GaAl2PAs2 (No. 156) | LDA | E_f: -0.48 eV per atom
CuZnSTe (No. 160) | r2SCAN | E_f: -0.35 eV per atom
CsAu3Se2 (No. 164) | PBEsol | E_f: -0.40 eV per atom
delafossite ScCuO2 (No. 166) | r2SCAN (remark: doubtful: it includes the strain energy of another functional's geometry) | E_f: -2.62 eV per atom
WVC2 (P-3m1) | LDA+SOC | E_f: -0.10 eV per atom
MoPt (Pmma) | PBEsol | E_f: -0.36 eV per atom
WHfC2 (P-6m2) | r2SCAN | E_f: -0.20 eV per atom
RuCu (No. 187) | r2SCAN | E_f: 0.34 eV per atom
NbMoHfC (P-6m2) | r2SCAN | E_f: -0.23 eV per atom
Ti2TaC2N (P-3m1) | LDA | E_f: -1.33 eV per atom
InAuPdSn (No. 156) | SevenNet-0 (machine-learned potential) | E_f: -0.38 eV per atom
YPd2Si2 (No. 139) | PBEsol | E_f: -1.02 eV per atom